First-principles data

orthorhombic Ca2SnO4 (calcium tin oxide) [#55], magnesium on the tin site (Mg_{Sn}), 1 in 4 | DFT-r2SCAN | unit cell dimension a 5.778 Å | unit-cell edge length b 9.580 Å | lattice parameter c 3.274 Å | mean distance between the dopant and its 6 nearest neighbours 2.144 Å | relative variation of the volume per atom -0.560 %
ZnO [I4cm] | DFT-r2SCAN | unit cell dimension a 6.388 Å | lattice parameter c 5.189 Å
triclinic In2Ga5P3Sb4 [#1] | DFT-r2SCAN | unit cell dimension a 4.224 Å | unit-cell edge length b 4.225 Å | lattice parameter c 24.26 Å
trigonal AlB2 (aluminum boride) [#164] | DFT-r2SCAN | unit cell dimension a 2.992 Å | lattice parameter c 3.266 Å